According to r2SCAN meta-GGA, Ba2CuGa7 (P-4m2, No. 115) has a free-carrier plasma energy without interband screening of 4.03 eV, a minimum unscreened plasma energy over polarizations of 2.93 eV, an energy of the lowest-lying plasmon of 12.02 eV, a plasmonic figure of merit −ε′/ε″ at 633 nm of 0.04, a solar absorptivity of the opaque material of 39 % and a light transmittance τv of a 10 nm layer of 20 %.
According to r2SCAN meta-GGA, Sr3Cu4Zn2 (C2/m, No. 12) has a free-carrier plasma energy without interband screening of 3.96 eV, a minimum unscreened plasma energy over polarizations of 2.56 eV, an energy of the lowest-lying plasmon of 7.57 eV, a plasmonic figure of merit −ε′/ε″ at 633 nm of 1.1, a solar absorptivity of the opaque material of 31 % and a light transmittance τv of a 10 nm layer of 44 %.